{"formula": "cubic Nb3Ru", "sg": "Fm-3m", "xc": "PBEsol+DMFT", "largest lasting moment of a d shell in the paramagnet [μB]": 0.083, "largest instantaneous moment of a d shell [μB]": 1.726, "mass enhancement of the quasiparticles": 1.116}
{"formula": "orthorhombic C2Nb2Zr", "sg": "Immm", "xc": "PBEsol+DMFT", "largest lasting moment of a d shell in the paramagnet [μB]": 0.000, "largest instantaneous moment of a d shell [μB]": 1.675, "mass enhancement of the quasiparticles": 1.060}
{"formula": "orthorhombic HfInTi2", "sg": "Cmmm", "xc": "PBEsol+DMFT", "largest lasting moment of a d shell in the paramagnet [μB]": 0.239, "largest instantaneous moment of a d shell [μB]": 1.664, "mass enhancement of the quasiparticles": 1.200}
{"formula": "ThCr2Si2-type Co2LaP2", "case": "at 6 GPa", "xc": "PBEsol+DMFT", "largest lasting moment of a d shell in the paramagnet [μB]": 0.352, "largest instantaneous moment of a d shell [μB]": 1.399, "mass enhancement of the quasiparticles": 1.590}
{"formula": "rhombohedral CrHf2Mn3", "sg": "R-3m", "case": "-1.5% uniaxial strain along [1-100]", "xc": "PBEsol+DMFT", "largest lasting moment of a d shell in the paramagnet [μB]": 1.110, "largest instantaneous moment of a d shell [μB]": 2.374, "mass enhancement of the quasiparticles": 2.123}
{"formula": "NiCN2", "sg": "R-3m", "case": "-3% biaxial strain in the (0001) plane", "xc": "PBEsol+DMFT", "largest lasting moment of a d shell in the paramagnet [μB]": 1.761, "largest instantaneous moment of a d shell [μB]": 1.830}
{"formula": "tetragonal CoIrSnTi", "sg": "I-4m2", "xc": "PBEsol+DMFT", "largest lasting moment of a d shell in the paramagnet [μB]": 0.324, "largest instantaneous moment of a d shell [μB]": 1.570, "mass enhancement of the quasiparticles": 1.387}
{"formula": "B33 HfNi", "xc": "PBEsol+DMFT", "largest lasting moment of a d shell in the paramagnet [μB]": 0.000, "largest instantaneous moment of a d shell [μB]": 1.050, "mass enhancement of the quasiparticles": 1.063}
{"formula": "trigonal N3ScTi2", "sg": "P-3m1", "xc": "PBEsol+DMFT", "largest lasting moment of a d shell in the paramagnet [μB]": 0.109, "largest instantaneous moment of a d shell [μB]": 1.407, "mass enhancement of the quasiparticles": 1.159}
{"formula": "hexagonal Ni3Ti4", "sg": "P6/mmm", "xc": "PBEsol+DMFT", "largest lasting moment of a d shell in the paramagnet [μB]": 0.192, "largest instantaneous moment of a d shell [μB]": 1.666, "mass enhancement of the quasiparticles": 1.244}
{"formula": "C14 Be2Mo", "sg": "P63/mmc", "xc": "PBEsol+DMFT", "largest lasting moment of a d shell in the paramagnet [μB]": 0.017, "largest instantaneous moment of a d shell [μB]": 1.713, "mass enhancement of the quasiparticles": 1.064}
{"formula": "Ba2MnZn2As2O2", "sg": "I4/mmm", "xc": "PBEsol+DMFT", "largest lasting moment of a d shell in the paramagnet [μB]": 4.695, "largest instantaneous moment of a d shell [μB]": 4.724}